Simulation summary

Task: estimate the r²SCAN result for hydrogen at the Σ5 (210)[001] symmetric tilt grain boundary in bcc molybdenum (solute coverage of one atom per 0.89 nm²) (remark: only its sign was checked against measurements).
Answer: Rice-Wang strengthening energy per solute atom (positive = strengthening, negative = embrittling), solute left at its as-cleaved site -0.56 eV and areal change in separation energy caused by the solute, with no solute rearrangement to other sites on the fracture surface -0.10 J m-2

Q: What does RPBE give for molybdenum at the (11-24)[1-100] symmetric tilt grain boundary in hcp ruthenium (solute coverage of one atom per 0.65 nm²) (remark: only its sign in r2SCAN was checked against measurements)?
A: The Rice-Wang embrittlement energy per solute atom, signed negative for embrittlers and positive for cohesion enhancers, solute at its lowest-energy site on either fracture surface is -0.10 eV.